Crystal  System  Functional  Remark  Result
Si  platinum-tellurium pair (Pt_Si–Te_Si), charge +1, spin 1/2, about Cs symmetry, nucleus: Si with 4 Si at 2.35 to 2.36 Å, 5.88 Å from the atom with the most spin, mean of 2 alike  DFT-HSE06  -  net spin on the atom (in its Voronoi cell) 0.030 electrons; net s spin on the atom (in its PAW sphere) 0.003 electrons; net p spin on the atom (in its PAW sphere) 0.012 electrons; net d spin on the atom (in its PAW sphere) 0.001 electrons
4H-CSi  silicon self-interstitial (Siᵢ), 4H polytype, charge +1, spin 1/2, about C1 symmetry, nucleus: Si with 4 C at 1.82 to 2.02 Å and 1 Si at 2.36 Å, with the most spin  DFT-HSE06  this charge is never the stable one; probably depends on the cell's size; sensitive to the k-mesh  net spin on the atom (in its Voronoi cell) 0.068 electrons; net s spin on the atom (in its PAW sphere) 0.003 electrons; net p spin on the atom (in its PAW sphere) 0.018 electrons; net d spin on the atom (in its PAW sphere) 0.006 electrons
monoclinic HfO₂  sulfur-titanium pair (S_O–Ti_Hf), charge -1, spin 1/2, on the O site with 3 Hf at a mean 2.08 Å, about C1 symmetry, nucleus: Ti with 5 O at 1.91 to 2.20 Å and 1 S at 2.31 Å, part of the defect and with the most spin  r2SCAN on HSE06 geometries  -  net spin on the atom (in its Voronoi cell) 0.862 electrons
monoclinic Ga₂O₃  iron-magnesium pair (Fe_Ga–Mg_Ga), charge -1, spin 5/2, on the Ga site with 6 O at a mean 2.00 Å and the Ga site with 6 O at a mean 2.00 Å, about C1 symmetry, nucleus: O with 2 Ga at 1.84 to 1.97 Å, 1 Fe at 2.07 Å and 1 Mg at 2.14 Å, 2.07 Å from the atom with the most spin  r2SCAN on HSE06 geometries  -  net spin on the atom (in its Voronoi cell) 0.096 electrons